Computed values

Q: What does AFQMC on the volume (against r²SCAN) give for GaZn2MgN3 (R3m, No. 160)?
A: The relative AFQMC correction to the equilibrium volume is 1.1 %.